Simulation summary

| Crystal | Symmetry | Functional | Atomic volume [Å3/atom] |
|---|---|---|---|
| tetragonal RbRuO4 | I41/a | r2SCAN meta-GGA | 18.7 |
| Ti3AlC2 MAX phase | - | r2SCAN meta-GGA | 12.7 |
| EuMg | Pm-3m | r2SCAN meta-GGA | 32.5 |
| monoclinic Tl2AgBSe4 | Cm | r2SCAN+rVV10 | 27.5 |